Computed values

Crystal; Space group; Functional; Volume [Å³ per atom]
NiRu3Si8 (nickel ruthenium silicide); Pm-3m; GGA-PBE; 14.7
TiHfPbCaO6; I-4; GGA-PBE; 12.8
Sn2Si3Ge5C10; C2; GFN1-xTB (tight binding); 12.2
HfNbCrN3 (hafnium niobium chromium nitride); P3m1; GGA-PBE; 10.6
Cu2AgTaSe4 (copper silver tantalum selenide); P-42m; PET-OMat-S (machine-learned potential); 25.6
RuRh2; P-3m1; GGA-PBEsol; 13.4
Mg3ZnIn2; P-62m; PET-MAD-S 1.6 (machine-learned potential); 21.2
CaNi2Si2 (calcium nickel silicide); I4/mmm; GGA-PBE; 15.5
ordered Ge0.25Si0.75O2; C2; SevenNet-0 (machine-learned potential); 15.4
B4Al4P6SbAs; Imm2; r²SCAN; 17.0
IrNiSi2; Pmc21; MACE-MPA-0 (machine-learned potential); 13.3
ordered Si0.5Ge0.5; Pm; GFN1-xTB (tight binding); 23.1